h-BN (P63/mmc), B on N's site next to a vacancy of N, at the measured lattice, charge 0, spin 1/2, about Cs symmetry, nucleus: B with 3 B at 1.58 to 1.63 Å, part of the defect and with the most spin
functional: DD-PBE0 on HSE06 geometries
isotropic ¹¹B hyperfine coupling constant: 0.85 MHz
dipolar hyperfine coupling T of ¹¹B (A∥ = a_iso + 2T): 21.3 MHz
¹¹B nuclear quadrupole coupling eQV_zz/h: 4.59 MHz
atomic spin population (Voronoi partitioning): 0.389 electrons